Simulation summary

We ran r2SCAN meta-GGA on Al₂La₂Pb₃ (C2/m, No. 12) and found that its magnetic moment is 0.00 μB per atom.
We ran r²SCAN+U on O₁₄Pb₅Ti₅ (P1, No. 1) and found that its relative weight of four-phonon processes in the scattering of heat-conducting phonons at 300 K (r2SCAN+U Boltzmann transport) is 13.5 %.